DFT results

reaction Mo((CH3)3CN)2(N(CH3)2)2* → Mo((CH3)3CN)2(CH3NCH2)(N(CH3)2)* + H* on Mo(111); harmonic transition-state theory on RPBE//rev-vdW-DF2; log10 kf(200 °C) in s⁻¹ 12.2; log10 kf(300 °C) in s⁻¹ 12.3; log10 kf(400 °C) in s⁻¹ 12.4; common logarithm of the rate constant of the back reaction in s⁻¹ per site, at 300 °C and unit coverages 4.6; reactive sticking coefficient at 300 °C (log10) -8.7
dissociation of adsorbed CH3C(CH)C(CH2)CH3 into adsorbed CH3C(CH)C(CH)CH3 and H on Ru(10-11); harmonic transition-state theory on optB88-vdW//rev-vdW-DF2 (remark: the same calculation in rev-vdW-DF2 missed its lab check on barriers); log10 kf(200 °C) in s⁻¹ 10.3; log10 kf(300 °C) in s⁻¹ 10.8; log10 kf(400 °C) in s⁻¹ 11.1; common logarithm of the rate constant of the back reaction in s⁻¹ per site, at 300 °C and unit coverages 5.6
reaction Rh(cyclo[CH2CHCHCHCHCH])(MeCp)* → Rh(MeCp)* + cyclo[CH2CHCHCHCHCH]* on Rh(111); harmonic transition-state theory on r2SCAN+rVV10//rev-vdW-DF2 (remark: the same calculation in rev-vdW-DF2 missed its lab check on barriers; the barrier may be too low, as DFT didn't follow the whole path; the barrier may be far too high, as the path may not begin at the reactant's lowest pose; the slab's lower magnetic state isn't used); log10 kf(200 °C) in s⁻¹ 6.1; log10 kf(300 °C) in s⁻¹ 7.3; log10 kf(400 °C) in s⁻¹ 8.2; common logarithm of the rate constant of the back reaction in s⁻¹ per site, at 300 °C and unit coverages 3.2
reaction Ir(C2H4)2(Cp)* + O* → Ir(cyclo[CCHCHCHCH])(C2H4)2* + OH* on Ir(211); harmonic transition-state theory on optB88-vdW//rev-vdW-DF2 (remark: the same calculation in rev-vdW-DF2 missed its lab check on barriers); log10 k_fwd (s⁻¹ per site, unit coverages) at 200 °C 3.9; log10 k_fwd (s⁻¹ per site, unit coverages) at 300 °C 5.7; log10 k_fwd (s⁻¹ per site, unit coverages) at 400 °C 6.9; common logarithm of the rate constant of the back reaction in s⁻¹ per site, at 300 °C and unit coverages -10.3